When Mg2Te3O8 (C2/c) is calculated with HSE06, with r²SCAN's spin-orbit correction, the calculated band gap in the photodiode is 4.76 eV.
We ran HSE06, with r²SCAN's spin-orbit correction on cubic ordered Sn$_{0.125}$Si$_{0.875}$ (P$\bar{4}$3m, no. 215) (wavelength: 580, thickness: 600, diameter: 10, bias: 0.5, gap: HSE06, bands: semilocal) and found that its calculated band gap in the photodiode is 0.66 eV.